Simulation summary

compound, space group, functional, remark, "energy of mixing ΔE_mix (reference states: UWN₄ and UMoN₄, both in space group P4/mmm) [meV atom⁻¹]"
MoN₈U₂W, I4/mmm, OFR2, doubtful: the cell and its end members may not have kept one structure, -0.943